First-principles data

Task: estimate the B2GP-PLYP-D3(BJ)//ωB97X-D3(BJ) result for the gas-phase ion-pair formation e⁻ + InCl2(dmae) → InCl(dmae)⁺ + Cl⁻ + e⁻ (dmae: 2-dimethylaminoethoxo) (remark: not checked against measurements).
Answer: thermochemical reaction threshold ΔE(0 K) 6.99 eV

Q: What does PBE0-D3(BJ)//ωB97X-D3(BJ) give for the electron-attachment-induced fragmentation of vapor-phase CH₂Br into CH₂⁻ and neutral Br (remark: not checked against measurements)?
A: The thermochemical reaction threshold ΔE(0 K) is 2.91 eV.

Task: estimate the ωB97M-V//ωB97X-D3(BJ) result for the gas-phase dissociative ionization e⁻ + InEt3 → InEt2⁺ + C2H5 + 2 e⁻ (remark: not checked against measurements).
Answer: thermochemical reaction threshold ΔE(0 K) 8.15 eV

Q: What does ωB97M-V//ωB97X-D3(BJ) give for the electron-attachment-induced fragmentation of vapor-phase CF₃COOH into CF₃CO₂⁻ and neutral H (parent molecule: trifluoroacetic acid) (remark: not checked against measurements)?
A: The thermochemical reaction threshold ΔE(0 K) is 0.40 eV.